Calculated properties

1. glassy InGaZnO$_{4}$, O atom (bonded to 2 Ga and 1 Zn; 3.53 Å from the defect) at interstitial H (charge -1; as H on metal; nearest metals Zn at 1.6 Å, Ga at 1.7 Å, Zn at 3.0 Å, Zn at 3.2 Å and Ga at 3.3 Å): LAK on r2SCAN geometries (remark: such values missed their lab check; a learned potential made the glass; usually not the lowest form at this charge) quadrupole coupling C_Q of ¹⁷O 3.72 MHz
2. the gas-phase dissociative electron attachment e⁻ + SbEt3 → SbEt2 + C2H5⁻: PBE0-D3(BJ)//ωB97X-D3(BJ) (remark: not checked against measurements) thermochemical threshold energy at 0 K 2.68 eV
3. bare Cu(111), RuO4 adsorbed, 0.88 nm² cell, gas at 10 Pa: transition-state theory on rev-vdW-DF2//r2SCAN+rVV10 (remark: this method missed its lab check on desorption) log10 of the equilibrium fractional coverage by the intact molecule, ignoring reactions (250 °C) 0.0
4. rutile-structured TiO$_{2}$ with 2 indium substituted for titanium and 1 missing oxygen atom per 12 formula units, lowest arrangement found, stress-free, space group Pm, the ideal rutile cell's axes a ≤ b, single domain at 0 K and fixed strain: DFT-LDA (remark: the same calculation in r2SCAN+rVV10 missed its lab check; the rutile cell can't hold a distortion that may lower it; the cell is polar, so this may be a frozen ferroelectric's response; undoped rutile TiO2 comes out much too soft) mean static permittivity 66.7, static permittivity along a 47.3, static permittivity along b 47.3, static permittivity along c 105
5. the gas-phase dissociative ionization e⁻ + ZnCl(OMe) → ZnCl + OCH3⁺ (rearranged) + 2 e⁻: r2SCAN-D4//ωB97X-D3(BJ) (remark: not checked against measurements) thermochemical threshold energy at 0 K 10.71 eV
6. bare Ru(0001), surface Ru atom (bonded to 9 Ru, and to 2 C of the adsorbate; 0.1 Å above the adsorbate-free surface's top heavy atom) beside the adsorbed product of the step Pt(MeCp)Me3 → C9H15Pt* + H* (Pt(MeCp)Me3 dissociates at a C-H bond of the ring's methyl), coverage 0.99 per nm²: RPBE ΔSCF on r2SCAN+rVV10 geometries (remark: its lab check passed, but had no case like this; the product may have lower forms) core-level Ru 3d5/2 binding energy (from the Fermi level, calibrated to one measured line) 279.68 eV, core-level Ru 3d5/2 binding-energy shift (relative to the substrate's own line) -0.32 eV
7. amorphous In-Ga-Zn oxide (In:Ga:Zn = 4:1:1), O atom (neighbours In at 2.08 Å (which has 5 O), In at 2.10 Å (5 O), In at 2.13 Å (6 O); 2.52 Å from the defect) at an O vacancy holding one H (charge +1; as H on metal; the missing O was bonded to 3 In and 1 Zn; nearest metals In at 2.0 Å, In at 2.2 Å, Zn at 2.3 Å, In at 2.4 Å and Zn at 3.2 Å): LAK on r2SCAN geometries (remark: such values missed their lab check; a learned potential made the glass) quadrupole coupling C_Q of ¹⁷O 2.42 MHz, field-gradient asymmetry η 0.65
8. c-boron nitride, substitutional Cu on the B site, most stable configuration of each charge state: r2SCAN meta-GGA (remark: not checked against measurements) lowest principal value of the elastic dipole (positive if it expands the crystal) (charge -1, Fermi level at the valence band top) 17.7 eV, middle principal value of the elastic dipole (positive if it expands the crystal) (charge -1, Fermi level at the valence band top) 25.5 eV, highest principal value of the elastic dipole (positive if it expands the crystal) (charge -1, Fermi level at the valence band top) 25.5 eV
9. clean Mo(110), reaction C6H13* → C6H12 + H* at a full inhibitor layer of hexanethiol (bound by HexSH → C6H13* + S* + ½ H2; 2.6 per nm²), surface cell area 1.54 nm²: rev-vdW-DF2//r2SCAN+rVV10 (remark: r2SCAN+rVV10 missed its lab check on layers' densities and losses) activation barrier 0.29 eV, reaction energy (to the adsorbed products) 0.03 eV, reaction energy (to the separated products) 1.21 eV, desorption energy of the gaseous product 1.18 eV
10. amorphous SiO2 with 4.1 OH per nm², reaction O-[C5H15N2Si]* + Ru(EtCp)2 → O-Ru(EtCp)* + [C5H15N2Si]EtCp (Ru(EtCp)2 = bis(ethylcyclopentadienyl)ruthenium) at a full inhibitor layer of tris(dimethylamino)(methyl)silane (bound by SiMe(NMe2)3 + H* → SiC5H15N2* + C2H7N; 1.4 per nm²), less one molecule per cell,, 1.45 nm² cell, gas at 10 Pa: transition-state theory on HSE06-D3(BJ)//r2SCAN+rVV10 (remark: not checked against measurements; from a constrained structure, not a true saddle; one patch of a glass that a learned potential made; the final products' energy is unknown; the slab has a lower form; with estimated vibrations) log10 of the net rate per site in s⁻¹, ignoring competing reactions (150 °C) -52.9, log10 of the net rate per site in s⁻¹, ignoring competing reactions (250 °C) -43.0, log10 of the net rate per site in s⁻¹, ignoring competing reactions (350 °C) -36.4
11. hexagonal lanthanum(III) oxide, pair made of a missing La atom and substitutional Y on the La site, minimum-energy geometry along the jump path: HSE06 hybrid DFT (remark: a rival form or path lies close; not checked against measurements) lowest principal value of the elastic dipole (positive if it expands the crystal) (charge -3, Fermi level at the valence band top) 2.2 eV, middle principal value of the elastic dipole (positive if it expands the crystal) (charge -3, Fermi level at the valence band top) 6.0 eV, highest principal value of the elastic dipole (positive if it expands the crystal) (charge -3, Fermi level at the valence band top) 7.4 eV
12. orthorhombic Hf0.5Zr0.5O2 between W(001) electrodes with 6.0 more O per nm², W atom (bonded to 1 H at 1.97 Å, 2 O at 2.00 to 2.60 Å and 6 W at 2.68 to 3.29 Å; bonded to the added H; in the electrode's outer plane that the polarization points towards) at H on O's site (1.1 Å outside the electrode's outer plane that the polarization points towards) in a stack: PBEsol ΔSCF on r2SCAN geometries (remark: atoms' shifts narrowly missed their lab check; one small model of the interface; the stack has a lower, rebuilt form; includes a wider rearrangement of the stack) core-level W 4f7/2 binding energy (from the Fermi level, calibrated to one measured line) 31.33 eV, core-level W 4f binding-energy shift (relative to the mean line inside the electrode without the defect) 0.28 eV, initial-state part of the W 4f shift (relative to the mean line inside the electrode without the defect) 0.45 eV, final-state (screening) part of the W 4f shift (relative to the mean line inside the electrode without the defect) -0.17 eV